Computed values

Task: estimate the HSE06 on r²SCAN geometries result for a Zn atom (bonded to 4 O at 1.97 to 2.06 Å) in melt-quenched amorphous InGaZnO4 (quench rate 270 K/ps) (defect-free, quenched sample 4) (remark: such values missed their lab check; a learned potential made the glass).
Answer: ⁶⁷Zn quadrupole coupling constant (C_Q) 17.4 MHz

Q: What does DFT-r2SCAN give for a Zn atom (bonded to 4 O; 2.47 Å from the defect) at an O vacancy (charge +2; the missing O was bonded to 1 In, 1 Ga and 1 Zn; nearest metals In at 2.3 Å, Zn at 2.5 Å, Ga at 2.7 Å, In at 3.4 Å and In at 3.5 Å) in amorphous 1:1:4 indium-gallium-zinc oxide (remark: such values missed their lab check; a learned potential made the glass)?
A: The ⁶⁷Zn quadrupole coupling constant (C_Q) is 17.7 MHz and the quadrupole asymmetry parameter η is 0.62.

Task: estimate the HSE06 on r²SCAN geometries result for a Zn atom (bonded to 4 O and 1 H; to 4 O without the defect; 2.14 Å from the defect) at an O vacancy holding one H (charge -1; as H on metal; the missing O was bonded to 1 In and 3 Zn; nearest metals Zn at 1.5 Å, Zn at 1.8 Å, In at 2.0 Å, Zn at 2.5 Å and Zn at 3.1 Å) in amorphous In-Zn oxide (In:Zn = 1:3) (remark: such values missed their lab check; a learned potential made the glass; it may ionize in a larger cell; metals trap two of the electrons, and in HSE06 such forms are almost never as stable as charge +1).
Answer: ⁶⁷Zn quadrupole coupling constant (C_Q) 24.2 MHz

Q: What does r²SCAN with semicore states give for a Zn atom (bonded to 4 O at 1.92 to 2.08 Å) in amorphous In-Ga-Zn oxide (In:Ga:Zn = 1:3:2) (defect-free, quenched sample 2) (remark: such values missed their lab check; a learned potential made the glass)?
A: The ⁶⁷Zn quadrupole coupling constant (C_Q) is 23.6 MHz.

Q: What does DFT-r2SCAN give for a Zn atom (bonded to 4 O; 2.47 Å from the defect) at an O vacancy holding one H (charge +1; as H on metal; the missing O was bonded to 2 In and 2 Zn; nearest metals Zn at 1.7 Å, In at 2.5 Å, In at 2.7 Å, Zn at 2.8 Å and Ga at 3.1 Å) in amorphous 5:1:3 indium-gallium-zinc oxide (remark: such values missed their lab check; a learned potential made the glass; includes a lasting rearrangement of the glass)?
A: The ⁶⁷Zn quadrupole coupling constant (C_Q) is 23.8 MHz and the quadrupole asymmetry parameter η is 0.02.

Q: What does r²SCAN with semicore states give for a Zn atom (bonded to 4 O at 1.95 to 2.04 Å) (the lower in coupling of 2 such) in amorphous In-Ga-Zn oxide (In:Ga:Zn = 5:1:6) (defect-free, quenched sample 4) (remark: such values missed their lab check; a learned potential made the glass)?
A: The ⁶⁷Zn quadrupole coupling constant (C_Q) is 11.4 MHz.

Q: What does LAK on r²SCAN geometries give for a Zn atom (bonded to 5 O at 1.98 to 2.47 Å) in amorphous 1:3:6 indium-gallium-zinc oxide (defect-free, quenched sample 4) (remark: such values missed their lab check; a learned potential made the glass)?
A: The ⁶⁷Zn quadrupole coupling constant (C_Q) is -13.7 MHz.